Computed values

Crystal  Case  Method  Remark  Quadrupole coupling C_Q of ⁷¹Ga [MHz]
a-InGaZnO4 (low density, 4.75 g/cc)  Ga atom (bonded to 4 O; 3.64 Å from the defect) at an O vacancy holding two H (charge 0; as two H on metals; the missing O was bonded to 1 Ga and 2 Zn; nearest metals Ga at 1.8 Å, Zn at 2.0 Å, Zn at 2.8 Å, In at 2.9 Å and Ga at 3.7 Å)  HSE06 on r2SCAN geometries  such values missed their lab check; a learned potential made the glass  -10.1